Calculated properties

We ran DFT-r2SCAN on an O atom (bonded to 1 In, 1 Ga and 1 Zn; 3.98 Å from the defect) at interstitial H (charge +1; as a hydroxyl; nearest metals Ga at 2.5 Å, Zn at 2.5 Å, Zn at 2.5 Å, Zn at 2.6 Å and Ga at 3.0 Å) in amorphous InGaZnO4 (remark: such values missed their lab check; a learned potential made the glass) and found that its electric quadrupole coupling constant C_Q of the O-17 nucleus is 3.89 MHz and its quadrupole asymmetry parameter η is 0.47.